DFT results

formula; functional; surface energy weighted by Wulff facet area fractions [J/m^2]; ECS flatness; degree of elongation of the equilibrium particle shape; degree of sphericity of the equilibrium crystal habit; E_f of a 5 nm nanoparticle [eV per atom]
A15 SnTa3; GGA-PBEsol; 2.17; 1; 1; 0.97; 0.225